Relaxed structures from a DFT study of interstitial Li at the C core of the 90° Shockley partial in SiC (F-43m)

They can include metastable forms and reference structures, such as a clean host or a free molecule. Learned potentials proposed many of the starting structures, and made any amorphous part.

The defect in the dipole's cell (C288LiSi288, charge -1), relaxed in r2SCAN:
577
Lattice="15.0888 -15.1411 0.0158 16.9147 15.1411 -0.0209 0 0 12.3218" pbc="T T T"
C 8.444 -7.886 0.01
Si 15.609 -7.256 0.007
C 15.638 -5.368 0.009
C 20.93 -5.38 0.011
Si 22.704 -4.772 0.022
Si 6.603 -4.697 0.007
Si 17.425 -4.737 0.009
C 17.51 -2.853 0.014
C 22.756 -2.898 0.033
C 27.874 -2.928 0.006
C 6.528 -2.805 0.003
C 12.186 -2.827 0.003
Si 2.883 -2.197 0.006
Si 14.023 -2.201 0.007
Si 19.302 -2.223 0.009
C 2.629 -0.309 0.029
C 14.273 -0.318 0.01
C 19.464 -0.335 0.038
Si 0.826 0.319 -0.001
Si 16.07 0.317 0.004
Si 6.055 0.362 0.014
C 21.659 2.149 -0.003
C 16.271 2.206 0.005
C 27.287 2.155 0
C 11.07 2.347 -0.005
Si 18.076 2.834 0.004
Si 12.823 2.898 0.003
C 18.154 4.729 0.002
C 23.547 4.676 0.017
C 12.869 4.763 0.006
Si 19.951 5.349 0.004
Si 25.353 5.323 -0.005
Si 14.632 5.375 0.003
C 9.345 7.247 -0.004
C 19.969 7.25 -0.002
C 14.641 7.252 0.002
Si 11.109 7.858 0.015
Si 16.405 7.885 -0.004
Si 21.758 7.884 0
C 11.091 9.719 0.037
C 16.372 9.771 -0.01
C 21.735 9.787 -0.009
Si 12.84 10.351 0.001
Si 18.134 10.406 -0.013
Si 14.495 12.903 -0.018
Si 24.527 -2.315 0.14
Si 10.908 0.502 0.14
Si 23.542 2.748 0.067
C 25.079 -0.499 0.561
Si 8.811 0.508 1.167
C 26.614 -0.497 1.308
C 9.407 -2.734 1.448
C 13.069 -12.935 1.541
Si 14.826 -12.295 1.546
C 14.746 -10.406 1.546
C 20.036 -10.366 1.531
Si 11.135 -9.808 1.545
Si 16.512 -9.77 1.546
C 11.131 -7.89 1.543
C 16.495 -7.885 1.546
C 21.78 -7.88 1.54
Si 12.931 -7.257 1.546
Si 23.551 -7.288 1.55
Si 18.265 -7.249 1.546
C 12.962 -5.356 1.549
C 18.291 -5.37 1.548
C 7.551 -5.3 1.543
Si 20.068 -4.751 1.549
Si 9.367 -4.664 1.506
C 20.14 -2.871 1.549
Si 26.976 -2.333 1.541
Si 11.332 -2.153 1.529
C 22.123 -0.386 1.511
Si 30.215 0.31 1.515
C 3.268 2.229 1.531
C 13.643 2.217 1.545
C 8.448 2.321 1.467
Si 26.276 2.719 1.538
Si 15.422 2.846 1.547
Si 20.781 2.804 1.546
Si 4.987 2.906 1.515
Si 10.2 2.949 1.526
C 15.496 4.733 1.544
C 20.842 4.711 1.546
C 26.246 4.662 1.529
C 10.222 4.797 1.539
Si 6.701 5.406 1.509
Si 11.992 5.382 1.544
Si 17.276 5.364 1.542
C 22.669 7.249 1.542
C 17.295 7.256 1.538
Si 13.754 7.869 1.544
Si 19.074 7.888 1.537
C 13.726 9.742 1.543
C 19.047 9.784 1.53
Si 15.473 10.39 1.531
Si 20.825 10.429 1.53
C 15.392 12.274 1.52
Si 17.126 12.927 1.52
C 16.92 14.819 1.52
Si 7.546 -7.235 1.553
C 23.547 -5.444 1.558
Si 25.297 -4.833 1.614
Si 14.767 -4.732 1.55
C 3.833 -2.815 1.551
C 14.862 -2.841 1.557
Si 21.918 -2.273 1.556
Si 16.674 -2.206 1.555
Si 5.615 -2.145 1.565
C 5.345 -0.257 1.612
C 11.745 -0.302 1.592
C 16.867 -0.319 1.565
Si 3.491 0.343 1.561
Si 13.487 0.325 1.566
Si 18.67 0.312 1.556
C 24.384 2.102 1.638
C 18.938 2.202 1.55
Si 22.652 5.323 1.56
C 11.994 7.243 1.552
C 25.271 -2.991 1.693
Si 23.899 0.221 1.812
C 9.086 -0.277 2.892
Si 27.425 0.26 2.935
Si 8.599 -2.105 3.021
C 29.306 -0.338 3
Si 21.328 0.261 3.043
C 27.256 2.162 3.047
Si 7.58 2.951 3.016
C 7.583 4.804 3.044
Si 14.48 12.913 3.046
C 15.727 -12.927 3.085
Si 17.473 -12.285 3.09
C 12.057 -10.423 3.082
C 17.402 -10.401 3.086
Si 13.84 -9.783 3.084
Si 19.155 -9.758 3.081
C 8.444 -7.887 3.09
C 13.826 -7.888 3.085
C 19.136 -7.887 3.085
Si 15.611 -7.256 3.086
Si 20.9 -7.27 3.082
Si 10.238 -7.234 3.08
C 15.645 -5.367 3.087
C 20.906 -5.416 3.089
C 10.255 -5.305 3.069
Si 22.674 -4.844 3.092
Si 12.078 -4.706 3.088
Si 17.432 -4.734 3.088
Si 6.654 -4.64 3.089
C 22.676 -3.021 3.09
C 27.865 -2.909 3.086
C 12.155 -2.808 3.1
C 17.527 -2.849 3.089
C 6.649 -2.671 3.089
Si 2.878 -2.199 3.085
Si 14.011 -2.193 3.1
Si 19.321 -2.223 3.088
C 2.641 -0.308 3.086
C 14.264 -0.309 3.128
C 19.522 -0.334 3.081
Si 0.844 0.322 3.069
Si 10.856 0.347 3.094
Si 16.065 0.323 3.112
C 11.012 2.237 3.062
C 16.272 2.212 3.091
C 21.652 2.155 3.103
C 5.826 2.353 3.068
Si 18.076 2.844 3.088
Si 29.043 2.816 3.051
Si 12.788 2.854 3.08
C 12.848 4.733 3.083
C 18.156 4.738 3.084
C 23.547 4.678 3.116
Si 25.353 5.323 3.077
Si 9.346 5.403 3.075
Si 14.621 5.36 3.083
Si 19.955 5.357 3.085
C 14.635 7.24 3.082
C 9.343 7.254 3.083
C 19.979 7.264 3.078
Si 11.113 7.848 3.097
Si 16.401 7.879 3.078
Si 21.773 7.903 3.078
C 11.099 9.698 3.117
C 16.37 9.765 3.072
C 21.766 9.828 3.07
Si 12.836 10.355 3.084
Si 18.132 10.403 3.069
C 18.04 12.292 3.06
Si 24.361 -2.349 3.244
Si 6.019 0.503 3.215
Si 23.533 2.747 3.17
C 23.851 -0.515 3.689
Si 8.107 0.513 4.252
C 22.311 -0.502 4.417
C 26.764 -0.383 4.505
C 13.051 -12.94 4.612
Si 14.818 -12.301 4.622
C 14.742 -10.41 4.625
C 20.034 -10.362 4.631
Si 11.155 -9.783 4.622
Si 16.51 -9.773 4.626
C 11.143 -7.874 4.619
C 16.493 -7.887 4.626
C 21.782 -7.878 4.623
Si 18.264 -7.252 4.625
Si 23.552 -7.279 4.639
Si 7.545 -7.234 4.63
Si 12.938 -7.249 4.623
C 12.971 -5.353 4.623
C 18.29 -5.374 4.628
C 23.55 -5.428 4.645
C 7.55 -5.303 4.628
Si 20.066 -4.762 4.628
Si 9.364 -4.665 4.621
Si 14.776 -4.73 4.627
C 20.138 -2.89 4.629
C 3.816 -2.833 4.619
C 14.879 -2.842 4.63
C 9.399 -2.737 4.619
Si 21.915 -2.328 4.617
Si 26.972 -2.275 4.61
Si 16.695 -2.205 4.631
Si 5.581 -2.146 4.626
C 16.92 -0.319 4.635
Si 3.43 0.335 4.645
Si 18.73 0.313 4.623
Si 30.171 0.306 4.56
C 3.261 2.229 4.62
C 13.629 2.222 4.628
C 18.943 2.205 4.628
C 8.439 2.323 4.551
Si 15.417 2.848 4.627
Si 20.774 2.814 4.627
Si 26.347 2.802 4.618
Si 4.984 2.912 4.62
Si 10.194 2.904 4.601
C 15.492 4.735 4.625
C 20.84 4.719 4.627
C 26.285 4.71 4.61
C 10.217 4.769 4.611
Si 22.648 5.34 4.637
Si 6.703 5.405 4.595
Si 11.987 5.37 4.625
Si 17.275 5.364 4.624
C 11.993 7.232 4.633
C 17.293 7.254 4.62
C 22.666 7.259 4.622
Si 13.753 7.864 4.622
Si 19.073 7.883 4.618
C 13.727 9.736 4.617
C 19.044 9.777 4.61
Si 15.471 10.393 4.608
Si 20.82 10.42 4.609
C 15.385 12.282 4.592
Si 17.123 12.929 4.595
C 16.908 14.822 4.578
Si 25.309 -4.827 4.671
C 25.289 -2.978 4.71
Si 11.287 -2.155 4.654
C 5.172 -0.283 4.681
C 11.556 -0.269 4.701
Si 13.414 0.34 4.658
C 24.566 2.14 4.709
Si 25.01 0.248 4.895
C 7.829 -0.284 5.961
Si 27.584 0.256 6.048
C 10.272 -5.329 6.149
C 27.864 -2.923 6.145
Si 8.32 -2.138 6.093
C 19.624 -0.338 6.117
C 29.382 -0.342 6.111
Si 21.521 0.252 6.077
C 21.695 2.156 6.139
C 27.282 2.156 6.144
C 5.878 2.258 6.144
Si 29.053 2.826 6.143
Si 7.59 2.939 6.104
C 7.582 4.794 6.13
Si 18.134 10.407 6.149
C 18.042 12.296 6.14
Si 14.483 12.904 6.13
C 15.718 -12.927 6.165
Si 17.465 -12.284 6.17
C 12.062 -10.415 6.163
C 17.401 -10.396 6.167
Si 13.843 -9.779 6.166
Si 19.153 -9.739 6.163
C 8.446 -7.881 6.17
C 13.828 -7.883 6.166
C 19.142 -7.867 6.166
Si 15.613 -7.253 6.168
Si 10.244 -7.242 6.16
Si 20.912 -7.247 6.165
C 15.647 -5.363 6.169
C 20.933 -5.377 6.171
Si 22.708 -4.778 6.186
Si 6.603 -4.696 6.168
Si 12.09 -4.716 6.162
Si 17.437 -4.732 6.17
C 22.763 -2.899 6.185
C 6.528 -2.804 6.164
C 12.189 -2.825 6.163
C 17.538 -2.845 6.17
Si 2.883 -2.196 6.167
Si 14.026 -2.198 6.168
Si 19.344 -2.22 6.167
C 2.628 -0.309 6.189
C 14.275 -0.314 6.168
Si 0.824 0.32 6.159
Si 16.073 0.322 6.16
Si 6.056 0.363 6.177
C 16.273 2.211 6.167
C 11.068 2.348 6.157
Si 18.081 2.84 6.166
Si 23.553 2.76 6.194
Si 12.821 2.9 6.166
C 18.154 4.732 6.165
C 23.553 4.688 6.171
C 12.868 4.765 6.168
Si 19.953 5.347 6.167
Si 25.357 5.33 6.154
Si 9.346 5.393 6.151
Si 14.631 5.377 6.166
C 9.343 7.247 6.161
C 19.971 7.249 6.161
C 14.641 7.253 6.164
Si 11.11 7.85 6.174
Si 16.404 7.886 6.159
Si 21.758 7.887 6.16
C 11.093 9.704 6.191
C 16.371 9.772 6.151
C 21.735 9.789 6.152
Si 12.836 10.352 6.153
Si 24.54 -2.324 6.302
Si 10.905 0.503 6.304
C 25.082 -0.5 6.661
Si 8.81 0.509 7.33
C 26.62 -0.503 7.425
C 9.408 -2.733 7.609
C 8.447 2.322 7.629
C 13.062 -12.938 7.697
Si 14.821 -12.297 7.706
C 14.745 -10.407 7.706
C 20.036 -10.363 7.692
Si 11.139 -9.805 7.705
Si 16.512 -9.77 7.707
C 11.135 -7.887 7.703
C 16.497 -7.883 7.707
C 21.78 -7.875 7.702
Si 12.934 -7.255 7.707
Si 23.549 -7.278 7.716
Si 7.548 -7.232 7.713
Si 18.269 -7.245 7.708
C 12.966 -5.354 7.708
C 18.298 -5.366 7.71
C 23.546 -5.431 7.727
C 7.552 -5.298 7.704
Si 9.368 -4.662 7.667
Si 14.772 -4.73 7.71
Si 20.078 -4.742 7.714
C 20.161 -2.863 7.712
C 3.832 -2.814 7.712
C 14.871 -2.839 7.712
Si 21.95 -2.253 7.728
Si 26.975 -2.335 7.688
Si 11.334 -2.152 7.689
Si 16.69 -2.206 7.707
Si 5.615 -2.144 7.726
C 22.192 -0.375 7.675
C 16.906 -0.32 7.689
Si 3.489 0.344 7.722
Si 13.489 0.327 7.724
Si 18.733 0.303 7.663
Si 30.189 0.307 7.66
C 3.267 2.23 7.692
C 13.644 2.219 7.706
C 18.963 2.194 7.698
Si 26.282 2.725 7.688
Si 15.423 2.848 7.708
Si 20.811 2.783 7.706
Si 4.987 2.908 7.677
Si 10.199 2.95 7.689
C 15.496 4.735 7.706
C 20.853 4.699 7.706
C 26.256 4.67 7.687
C 10.221 4.798 7.702
Si 22.656 5.333 7.71
Si 6.701 5.41 7.671
Si 11.991 5.383 7.707
Si 17.277 5.365 7.704
C 11.993 7.243 7.715
C 17.294 7.256 7.7
C 22.67 7.255 7.701
Si 13.752 7.873 7.704
Si 19.075 7.887 7.698
C 13.723 9.746 7.7
C 19.047 9.784 7.692
Si 15.47 10.394 7.69
Si 20.825 10.429 7.691
C 15.385 12.277 7.673
Si 17.12 12.929 7.676
C 16.905 14.82 7.671
Si 25.304 -4.84 7.765
C 25.289 -3.02 7.825
C 5.344 -0.256 7.773
C 11.746 -0.3 7.753
C 24.408 2.134 7.758
Si 24.016 0.237 7.963
C 9.087 -0.277 9.055
Si 27.403 0.241 9.1
C 15.723 -12.927 9.245
C 12.055 -10.429 9.243
C 17.402 -10.4 9.247
Si 13.838 -9.787 9.245
Si 19.157 -9.753 9.243
C 13.825 -7.891 9.245
C 19.141 -7.88 9.246
Si 15.61 -7.258 9.247
Si 20.907 -7.254 9.245
Si 10.241 -7.231 9.24
C 15.643 -5.37 9.248
C 10.257 -5.303 9.229
Si 12.08 -4.705 9.248
Si 17.43 -4.737 9.25
C 17.522 -2.854 9.248
C 27.865 -2.907 9.244
C 6.649 -2.671 9.25
Si 2.874 -2.199 9.245
Si 8.6 -2.104 9.182
C 2.635 -0.307 9.244
C 19.481 -0.347 9.209
C 29.309 -0.338 9.156
Si 21.289 0.197 9.226
Si 0.834 0.321 9.225
C 11.013 2.238 9.223
C 16.281 2.208 9.244
C 27.246 2.151 9.208
C 5.825 2.354 9.229
Si 18.087 2.832 9.241
Si 29.036 2.806 9.212
Si 12.788 2.854 9.241
Si 7.58 2.953 9.177
C 12.848 4.735 9.246
C 18.161 4.73 9.241
C 7.583 4.807 9.205
Si 25.368 5.333 9.235
Si 9.345 5.407 9.236
Si 14.621 5.361 9.244
Si 19.96 5.351 9.242
C 14.634 7.242 9.243
C 9.343 7.259 9.245
C 19.981 7.26 9.237
Si 16.4 7.88 9.239
Si 21.774 7.902 9.239
C 16.367 9.768 9.231
C 21.766 9.827 9.231
Si 12.834 10.359 9.244
Si 18.13 10.404 9.229
C 18.036 12.293 9.219
Si 14.479 12.917 9.204
Si 17.471 -12.284 9.251
C 8.448 -7.882 9.25
C 20.918 -5.395 9.254
Si 22.685 -4.786 9.265
Si 6.654 -4.639 9.25
C 22.714 -2.945 9.275
C 12.158 -2.807 9.259
Si 14.016 -2.193 9.255
Si 19.317 -2.233 9.253
C 14.279 -0.31 9.276
Si 10.858 0.347 9.254
Si 16.086 0.318 9.252
C 21.687 2.137 9.277
Si 23.574 2.807 9.273
C 23.557 4.704 9.271
Si 11.112 7.854 9.26
C 11.099 9.703 9.28
Si 24.441 -2.277 9.367
Si 6.019 0.504 9.375
C 24.437 -0.472 9.536
Si 8.107 0.514 10.412
Li 23.062 0.884 10.536
Si 30.169 0.302 10.723
C 8.439 2.323 10.711
C 16.909 14.823 10.74
C 13.047 -12.944 10.776
Si 14.814 -12.305 10.784
C 14.74 -10.413 10.786
C 20.035 -10.359 10.792
Si 11.155 -9.787 10.784
Si 16.508 -9.775 10.787
C 11.142 -7.877 10.78
C 16.49 -7.891 10.788
C 21.784 -7.872 10.785
Si 12.937 -7.252 10.784
Si 18.26 -7.254 10.787
Si 23.553 -7.266 10.798
Si 7.546 -7.235 10.792
C 12.968 -5.356 10.783
C 18.28 -5.383 10.791
C 23.553 -5.412 10.807
C 7.551 -5.304 10.789
Si 20.054 -4.761 10.793
Si 25.31 -4.803 10.834
Si 9.364 -4.666 10.781
Si 14.772 -4.733 10.787
C 20.113 -2.91 10.801
C 3.814 -2.834 10.779
C 14.872 -2.846 10.789
C 9.4 -2.737 10.779
Si 21.885 -2.27 10.808
Si 27.003 -2.281 10.791
Si 11.29 -2.156 10.814
Si 16.685 -2.21 10.789
Si 5.58 -2.146 10.786
C 21.857 -0.494 10.795
C 26.917 -0.398 10.75
C 5.17 -0.283 10.84
C 16.904 -0.325 10.789
Si 3.427 0.335 10.803
Si 13.425 0.337 10.813
Si 18.707 0.298 10.786
C 3.26 2.23 10.78
C 13.632 2.219 10.785
C 18.944 2.194 10.785
Si 15.422 2.842 10.783
Si 20.772 2.808 10.793
Si 26.353 2.794 10.785
Si 4.983 2.914 10.78
Si 10.195 2.905 10.761
C 15.494 4.731 10.783
C 20.841 4.715 10.786
C 26.285 4.704 10.773
C 10.218 4.77 10.771
Si 22.647 5.337 10.802
Si 6.704 5.41 10.756
Si 11.986 5.373 10.787
Si 17.277 5.36 10.781
C 11.992 7.237 10.796
C 17.293 7.251 10.778
C 22.667 7.256 10.784
Si 13.752 7.867 10.784
Si 19.073 7.882 10.777
C 13.725 9.739 10.78
C 19.043 9.777 10.769
Si 15.469 10.395 10.77
Si 20.819 10.419 10.769
C 15.384 12.284 10.755
Si 17.121 12.93 10.756
C 25.303 -2.954 10.879
C 11.564 -0.27 10.858
C 24.574 2.137 10.881
Si 25.175 0.188 11.012
C 7.828 -0.284 12.12
C 15.718 -12.928 12.327
Si 17.465 -12.285 12.331
C 12.062 -10.416 12.327
C 17.401 -10.398 12.328
Si 13.842 -9.78 12.328
Si 19.153 -9.74 12.324
C 13.825 -7.885 12.327
C 19.141 -7.869 12.327
Si 10.242 -7.245 12.321
Si 20.911 -7.248 12.326
C 10.27 -5.332 12.31
Si 12.088 -4.719 12.323
Si 8.32 -2.138 12.253
C 29.424 -0.343 12.304
Si 21.293 0.231 12.303
Si 27.644 0.261 12.272
C 5.878 2.258 12.304
Si 29.057 2.828 12.31
Si 7.59 2.939 12.263
C 7.582 4.794 12.29
Si 9.347 5.394 12.309
C 18.042 12.296 12.301
